DFT (PBEsol) run on Al on Si's site in a stack of amorphous HfO2 and amorphous SiO2 between TiN(001) electrodes with 1.7 more O per nm², 2.9 Å from the electrode's outer plane at interface 2 (with the amorphous SiO2), at a site bonded to 4 O, 8.6×10¹³ per cm² (remark: one site in one model; only its sign was checked against measurements) finished: ΔΦB,n (> 0 when the effective work function increases) = 0.43 eV